DFT results

crystal, space group, case, functional, remark, top optical phonon [cm⁻¹]
CdPbSe2, Pmc21, -, SG4, without LO-TO splitting, 191
Sn2Si7C, "R3m, No. 160", under biaxial strain of -1.5% in the (0001) plane, r2SCAN, without LO-TO splitting, 724
Hf2CSe, "R3m, No. 160", -, MACE-MPA-0 (machine-learned potential), without LO-TO splitting, 428
Li2KF3, "Immm, No. 71", under biaxial strain of +1.6% in the (010) plane, HSE06, without LO-TO splitting, 446
AlAg2Cu, "I4/mmm, No. 139", -, PBEsol, without LO-TO splitting, 254
Zn2AgAu2La, "P-3m1, No. 164", -, MACE-MPA-0 (machine-learned potential), without LO-TO splitting, 147
Ta2Li, P21/m, on the lattice of Ta2Cu, r2SCAN, without LO-TO splitting, 501
SiSn, "P-6m2, No. 187", -, PBEsol, without LO-TO splitting, 437